First-principles data

We ran MACE-MPA-0 (machine-learned potential) on La$_4$Pt$_3$O$_8$ (lanthanum platinum oxide) (I4/mmm, no. 139) (remark: without LO-TO splitting) and found that its highest-frequency Γ mode without LO–TO splitting is 445 cm^-1.
We ran PET-MAD-S 1.6 (machine-learned potential) on NbP4 (C2/c) and found that its lowest optical-branch frequency at the BZ center (negative for an imaginary mode) is 132.1 cm^-1.